Computed values

spinel ZnGa2O4 (Fd-3m) | Meep, on r²SCAN with the gap of HSE06 | wire grid polarizer contrast ratio at 365 nm: 0.0 dB | transmission of the wire grid at 365 nm: 96 %
SmGaSb₂ (C222₁) | Meep, on r²SCAN | wire grid polarizer contrast ratio at 365 nm: 36.9 dB | transmission of the wire grid at 365 nm: 65 %